{"formula": "MnPdTiSe4", "sg": "Cm", "xc": "r2SCAN", "E_form [eV atom⁻¹]": -0.85}
{"formula": "Sn3Ti5N", "sg": "P63/mcm, hexagonal", "xc": "r2SCAN", "E_form [eV atom⁻¹]": -0.74}